| formula | system | functional | remark | result |
|---|---|---|---|---|
| reaction of TaBr₂I₃ with HI to form TaBrI₄ and HBr in the gas phase | - | PW6B95-D3(BJ)//ωB97X-D3(BJ) | the same calculation in ωB97M-V missed its lab check on activation energies | H(TS) − H(separated reactants) at 298 K on the singlet (S = 0) surface 16.1 kJ mol⁻¹ |
| reaction of Ta(CH₃)Cl₄ with HCl to form TaCl₅ and CH₄ in the gas phase | - | r2SCAN-D4//ωB97X-D3(BJ) | the same calculation in ωB97M-V missed its lab check on transition metals' reaction enthalpies | enthalpy change of the reaction at 298 K -138.3 kJ mol⁻¹ |
| Zn2SnO4 (P4122) with W on 12.5% of the Sn sites (1.5×10²¹ cm⁻³) | periodic array of neutral dopants, at the undoped r2SCAN lattice, no spin-orbit coupling | LAK on r2SCAN geometries | not checked against measurements; dopant states pin the Fermi level, so the carrier count is an estimate | penetration of the Fermi level into the rigid conduction band of the undoped host filled with as many electrons 0.328 eV; Fermi-level density of states N(E_F) for the same number of electrons in rigid host bands 6.2e+20 per eV per cm³ |
| Zn diffusion along the symmetrical [11̄0] tilt boundary (Σ = 3, (112) boundary plane) in face-centred cubic Rh | - | DFT-r2SCAN | this method missed its lab check | Q along [11̄0] (formation + migration) 2.43 eV; Q along [111̄] (formation + migration) 2.44 eV |
| α-cristobalite SiO2(101) with 4.9 single silanols per nm² | band of the O-H stretch of hydrogen-bonded OH bonded to Hf and Si (one mode per cell) at the reacting site before the step O-HfBr3* + H2S → O-HfBr2(SH)* + HBr (earlier: HfBr4 binds at O-H and loses Br as HBr), 1.6 nm² cell | HSE06-D3(BJ) | - | mean internuclear distance r of the bonds taking part in the stretch 0.972 Å |
| Ni(NO)* on Al-terminated Ni₂Al₃(101̄1) | - | optB88-vdW//rev-vdW-DF2 | the same calculation in rev-vdW-DF2 missed its lab check; a ligand is bound by another atom than usual; some starts fell apart, so it may be short-lived | E_form using solid Ni and NH₃, H₂O and H₂ gases as references 0.78 eV |
| otherwise clean (110)-oriented AlAs surface | reaction H2(g) + Cl* → H* + HCl(g) (exchange with a surface group; the molecule's H atom bonds to the surface group's Cl atom, and the rest of the molecule stays on the surface) at a surface Al atom, with an H-terminated As neighbour, 1.36 nm² supercell | HSE06-D3(BJ)//r2SCAN+rVV10 | not checked against measurements; the products lie above the transition state; the saddle covers only part of the step | ΔE‡ (from the adsorbed state) 0.91 eV; ΔE_TS with reactants at infinite separation as reference 0.71 eV; E_a,overall incl. desorption (largest energy increase from any state to a later one) 1.77 eV |
| anatase TiO₂ co-doped with 1 La and 1 Sb on Ti sites per 16 formula units | energetically preferred among sampled configurations, mechanically free, P1 structure, axes a ≤ b of the anatase parent cell | r2SCAN+rVV10 | this method missed its lab check; functionals give different space groups; the cell is polar, so this may be a frozen ferroelectric's response | soft-mode frequency along the a axis 263 1/cm; ω_soft (E ∥ b) 253 1/cm; soft-mode frequency along the c axis 372 1/cm; relative weight of the soft mode in the phonon part of the permittivity (E ∥ a) 0.14; ratio of the soft-mode dielectric strength to the ionic permittivity along b 0.24; relative contribution of the soft mode to the lattice dielectric constant along c 0.11 |
| [Fe(C₄H₁₄N₃)(OH)(H₂O)₃]3+ cation in aqueous media | octahedral, sextet, ligand bound by 2 amine N, protonated at amine N; ligand, in any protonation state: diethylenetriamine | B3LYP-D4/C-PCM with no outer waters | - | shortest bond length from Fe to the ligand's amine N 2.163 Å; longest Fe–N_am bond length 2.199 Å; bond length R(Fe–OH) 1.868 Å; shortest Fe–O(water) distance 2.100 Å; maximum Fe–O distance to coordinated water 2.131 Å |
| additional Br atom in a-Ti₄₂Si₈N₅₀ | in one cell, at the highest saddle of the easiest endless path, with nearby atoms Ti 2.33, Si 2.39, Ti 2.49, Ti 2.55, N 2.60, N 2.65, N 2.66 Å away | DFT-r2SCAN | a learned potential made the glass | atoms-in-molecules (AIM) net charge on the Br atom -0.64 e; approximate partial volume of Br 17.9 Å^3; largest shift in a host atom's position (one nitrogen atom) 1.33 Å |
| Cl-covered Ru(101̄0) (6.5 Cl atoms per nm² on the terrace) | etch step *RuCl3 + *Cl → RuCl4(g) (the Ru is an adatom, and takes Cl from the terrace), 0.92 nm² slab cell | r2SCAN+rVV10 | its electronic state is in doubt; r2SCAN+rVV10's magnetism here may be an artefact | Ru-Cl separation at the saddle point (bond formed in the reaction) 2.48 Å; Ru-Cl interatomic distance at the saddle point, shorter of two bonds the reaction breaks 2.69 Å; Ru-Cl distance at the transition state, a bond that the reaction breaks, longer of two 3.69 Å; lower bound on the magnitude of the transition-state imaginary frequency 56 1/cm |
| zincblende zinc monoselenide | P-for-Se substitution (PSe), charge -1, defect conc. 1E20 cm-3, w/o free-carrier scattering | PBEsol (partly with r2SCAN force constants) + T-matrix and Boltzmann transport | the same calculation in r2SCAN missed its lab check on dopants that give free carriers | κ_lat at room temperature with the defects modeled as pure mass disorder 17.3 W/m·K |